Computed values

- reduced-density amorphous InGaZnO4 (ρ = 5.53 g cm⁻³), O atom (bonded to 1 In, 1 Ga and 1 Zn; 3.83 Å from the defect) at interstitial H (charge +1; as a hydroxyl; nearest metals In at 2.5 Å, In at 2.6 Å, Ga at 2.9 Å, In at 3.2 Å and In at 3.5 Å): HSE06 on r2SCAN geometries (remark: such values missed their lab check; a learned potential made the glass) ¹⁷O quadrupolar coupling constant C_Q 5.94 MHz
- a-In–Ga–Zn–O with cation ratio In:Ga:Zn = 2:3:1, O atom (bonded to 2 Ga and 1 Zn at 1.88 to 1.98 Å), defect-free, quenched sample 8: LAK on r2SCAN geometries (remark: such values missed their lab check; a learned potential made the glass) ¹⁷O quadrupolar coupling constant C_Q 4.97 MHz